Formula, Case, Method, Remark, "Ge 2p core-level shift in the initial-state approximation, relative to the average for atoms inside the Si0.5Ge0.5 in the absence of the defect [eV]", Final-state contribution to the Ge 2p binding-energy shift relative to the mean line inside defect-free Si0.5Ge0.5 [eV]
fully strained Si0.5Ge0.5 epilayer on (001)-oriented silicon, Ge atom (bonded to 4 Si at 2.39 to 2.40 Å; 3.8 Å from the defect's centre; 0.7 Å into the Si0.5Ge0.5 from the interface) at a Si vacancy (charge -1; spin moment 1 μB; 3.5 Å into the Si0.5Ge0.5 from the interface) in a stack, PBEsol ΔSCF on HSE06 geometries, atoms' shifts narrowly missed their lab check; one small model of the interface, -0.33, -0.02